DFT results

Formula, Space group, System, Method, Remark, Defect formation energy [eV]
In₃Al₂P₃As₂, Cm, "neutral vacancy on the indium sublattice (V_In) (site 1 of 3), 30-atom cell, μi = μi(pure element)", PBE+D3(BJ), doubtful: it includes the strain energy of another functional's geometry, 3.44
In₃GaAlSb₅, R3m, "neutral gallium antisite on the antimony site (Ga_Sb) (site 4 of 5), 40-atom cell, μi = μi(pure element)", PBE+D3(BJ), doubtful: it includes the strain energy of another functional's geometry, 1.25
LiH, R3̄m, "neutral vacancy on the hydrogen sublattice (V_H), (111) biaxial strain ε = -2.4%, 54-atom cell, H-rich limit", r²SCAN+rVV10, doubtful: it includes the strain energy of another functional's geometry, 1.58
BiCuSeO, P4/nmm, "neutral Se vacancy, 32-atom cell, from the pure elements", WC, doubtful: it includes the strain energy of another functional's geometry, 2.66
NaAuF₄, I4/mcm, "neutral native fluorine interstitial (Fᵢ), 24-atom cell, μi = μi(pure element)", DFT-PBEsol, -, 0.57
t-Te, -, "neutral oxygen interstitial (Oᵢ), 27-atom cell, μi = μi(pure element)", MACE-MPA-0 (machine-learned potential), doubtful: it relaxed to a cell whose proportions differ from the given one's by over 8%, -0.55
Mg₂GeSiN₄, P2₁, "neutral germanium antisite on the silicon site (Ge_Si), 32-atom cell, μi = μi(pure element)", DFT (LDA), -, 2.51
BeO, P4₂/mnm, "neutral vacancy on the beryllium sublattice (V_Be), O-rich case, periodic cell with 32 atoms", r²SCAN+rVV10, doubtful: it includes the strain energy of another functional's geometry, 3.34
NbWSe₄, P6̄m2, "neutral tungsten antisite on the niobium site (W_Nb), 24-atom cell, μi = μi(pure element)", rev-vdW-DF2, -, 0.88
In₂AlAs₃, I4̄m2, "neutral vacancy on the arsenic sublattice (V_As) (next to 4 In), 30-atom cell, μi = μi(pure element)", WC, doubtful: it includes the strain energy of another functional's geometry, 2.15
α-TeO₂, -, "neutral vacancy on the tellurium sublattice (V_Te), O-rich case, periodic cell with 24 atoms", DFT-PBEsol, -, 2.01
matlockite-type BaFCl, -, "neutral vacancy on the barium sublattice (V_Ba), 24-atom cell, μi = μi(pure element)", DFT (LDA), doubtful: it includes the strain energy of another functional's geometry, 11.70
InGa₂Al₂As₅, Cm, "neutral vacancy on the arsenic sublattice (V_As) (next to 1 Al and 3 In), 30-atom cell, μi = μi(pure element)", DFT-PBEsol, -, 1.94
B₄PN₃, P4̄3m, "neutral vacancy on the phosphorus sublattice (V_P), 64-atom cell, μi = μi(pure element)", DFT-r2SCAN, doubtful: it includes the strain energy of another functional's geometry, 3.96
Ba₂CaWO₆, I4/m, "neutral vacancy on the barium sublattice (V_Ba), 40-atom cell, μi = μi(pure element)", DFT-PBEsol, -, 8.70
Pd6ZnPb, P4/mmm, "neutral Pd vacancy (site 2 of 2), 32-atom cell, from the pure elements", DFT-r2SCAN, -, 1.02
Ge3Si3N8, P-6, "neutral Ge vacancy, 28-atom cell, from the pure elements", optB86b-vdW, doubtful: it includes the strain energy of another functional's geometry, 8.94
Si2GeSn, P3m1, "neutral Si-on-Sn antisite, 36-atom cell, from the pure elements", PET-OMat-S (machine-learned potential), -, -0.27
gamma-InSe, R3m, "neutral In vacancy (site 2 of 2), 28-atom cell, In-rich", r²SCAN+rVV10, doubtful: it includes the strain energy of another functional's geometry, 2.69
Zr₃CN₂, P3̄m1, "neutral vacancy on the nitrogen sublattice (V_N), 24-atom cell, μi = μi(pure element)", PET-OMat-S (machine-learned potential), -, 3.35
Ga₃Te₂Se, -, "neutral vacancy on the gallium sublattice (V_Ga) (site 6 of 6) in a sheet, 36-atom cell, μi = μi(pure element)", DFT-r2SCAN, doubtful: it includes the strain energy of another functional's geometry, 2.93
Si4GeSn3, P2, "neutral Si vacancy (site 2 of 3), 32-atom cell, from the pure elements", AM05, doubtful: it includes the strain energy of another functional's geometry, 1.55
TaW₃S₆Te₂, P3m1, "neutral vacancy on the tellurium sublattice (V_Te) (next to 3 W), 36-atom cell, μi = μi(pure element)", PBE+D3(BJ), -, 1.54
H₂CdO₂, P3̄m1, "neutral native cadmium interstitial (Cdᵢ), biaxially strained by +1% in the (0001) plane (ordered-cell indices), supercell of 45 atoms, chemical potentials of the pure elements", MACE-MPA-0+D3(BJ) (machine-learned potential), -, 2.28
HfTaNbC3, I4mm, "neutral O interstitial, 30-atom cell, from the pure elements", MACE-MPA-0 (machine-learned potential), -, 1.72
In4S5Se, C2, "neutral S-on-Se antisite, 40-atom cell, from the pure elements", r²SCAN+D3(BJ)-ATM, -, -0.32
Fe₃N, P6₃22, "neutral carbon interstitial (Cᵢ), N-rich case, periodic cell with 24 atoms", DFT-PBEsol, doubtful, 0.18
NbSe2, P63/mmc, "neutral Se vacancy (site 2 of 2), 36-atom cell, Nb-rich", vdW-DF-C09, doubtful: it includes the strain energy of another functional's geometry, 1.64
Li2BrI, P3m1, "neutral Br vacancy, 36-atom cell, from the pure elements", DFT-PBEsol, -, 4.28
ScAlCO, P63mc, "neutral Sc interstitial, 32-atom cell, from the pure elements", DFT-PBEsol, -, 4.20
Al4P3As, P-4m2, "neutral P-on-Al antisite (next to 4 P), under +1.5% of biaxial strain in the (001) plane, 32-atom cell, from the pure elements", DFT-r2SCAN, doubtful: it includes the strain energy of another functional's geometry, 3.37
Hf2TaNbC4, P2/m, "neutral Hf-on-Nb antisite, 32-atom cell, from the pure elements", SCAN, doubtful: it includes the strain energy of another functional's geometry, -1.01